monoclinic ordered Zn0.25Cd0.75Se0.5S0.25Te0.25 in Pm
functional: PBE
energy of mixing ΔE_mix (reference states: Cd4Se2STe and Zn4Se2STe, both in space group Pmm2): 6.533 meV/atom